When SbAs3Te6 [Cm] is calculated with HSEsol, the net magnetic moment is 0.0 μB/atom.

We ran r2SCAN+rVV10 on Heusler SnNi2Sc and found that its net magnetic moment is 0.0 μB/atom.

When L10 PtCr is calculated with r²SCAN, the net magnetic moment is 0.0 μB/atom.

When Zr3CBi [Cmcm] is calculated with GGA-PBEsol, the net magnetic moment is 0.0 μB/atom.